compound  case  method  remark  E_seg (vs. film center, < 0 favorable) [eV per Zn]
a free-standing (100) film of 6 cation layers cut from β (C2/m) Ga2O3  indexed on a 12.2 × 3.0 × 5.8 Å cell, 2×1 cell, bare, doped with 2 Zn for Ga and 1 O vacancy per 35 Å² cell, dopants in the second cation layer  one-shot HSE06 on r2SCAN+rVV10 orbitals and geometries  the same calculation in r2SCAN+rVV10 missed its lab check  -0.043
unsupported (101) nanosheet comprising 6 cationic layers of t-Hf0.5Zr0.5O2 (P42/nmc)  hkl for a, b, c = 3.6, 3.6, 5.2 Å, Hf and Zr on alternating planes, no adsorbates, 1 Zn_Hf and 1 V_O in each 45 Å² surface cell, dopants in the first subsurface cation layer  one-shot HSE06 on r2SCAN+rVV10 orbitals and geometries  the same calculation in r2SCAN+rVV10 missed its lab check; the doped film is only metastable; the doped film is only metastable with the dopants in the middle; includes a rearrangement of a face with the dopants in the middle  -1.002
isolated MgO(100) slab of 7 cation planes built from the B1 (Fm-3m) phase  3x3 cell, bare film, Zn-doped at 1 Mg sites, cell area 79 Å², dopants in the 2nd cation layer  PBEsol on r2SCAN+rVV10 geometries  the same calculation in r2SCAN+rVV10 missed its lab check  -0.042